Within DFT (PBEsol), SnHfLi4Na4O8 [P-1] (remark: doubtful: it relaxed to a cell whose proportions differ from the given one's by over 8%) is found to have a maximum zone-centre vibrational frequency of the computational cell of 638.9 1/cm, a median of the optical transition energies of 8.056 eV and an excess enthalpy over a mechanical mixture of C2/m Na2Li2HfO4 and C2/m Na2Li2SnO4 of 8.866 meV atom⁻¹. Within MACE-MPA-0 (machine-learned potential), Sn5Si6Ge [P1] is found to have a maximum zone-centre vibrational frequency of the computational cell of 367.0 1/cm.